First-principles data

amorphous-phase InGaZnO4, Ga atom (neighbours O at 1.84, 1.85 and 1.87 Å; H at 1.69 Å; nearest metal Ga at 2.97 Å; 1.69 Å from the defect) at interstitial H (charge -1; as H on metal; nearest metals Ga at 1.7 Å, Zn at 1.7 Å, Ga at 3.0 Å, In at 3.3 Å and Ga at 3.4 Å) | HSE06 ΔSCF on r2SCAN geometries (remark: not checked against measurements; a learned potential made the glass; the structure isn't a minimum in HSE06; usually not the lowest form at this charge; without the cell's charged background, about 0.2 eV higher per unit of positive charge) | EB(Ga 2p) − ⟨EB(Ga 2p, defect-free film)⟩ -0.23 eV